GeSi6C (space group P3m1) / BEEF-vdW / volume: 18.2 Å³ per atom
Cs2LiRhF6 (space group P-3m1) / r2SCAN+D3(BJ) / lowest optical phonon at the zone centre (negative if imaginary): 49.32 cm⁻¹ / mean electronic relative permittivity: 2.445 / long-wavelength refractive index (mean over directions): 1.564 / birefringence (extraordinary less ordinary index): 0.022
Ta2WRu (space group Fm-3m) / DFT (LDA) / volume: 15.6 Å³ per atom
BeZnS2 (space group P-4m2) / GLLB-SC / mean electron effective mass: 0.45 electron masses